formula & symmetry & functional & field gradient Vzz (Sc) [×10²¹ V/m²] & field gradient's asymmetry (Sc) & quadrupole coupling size (Sc) [MHz] & highest NQR line (Sc) [MHz] & field gradient Vzz (Ni) [×10²¹ V/m²] & field gradient's asymmetry (Ni) \\
\hline
NiPdScSi3 & I4/mmm, no. 139 & r2SCAN & 0.57 & 0.00 & 3.02 & 0.646 & -3.28 & 0.00 \\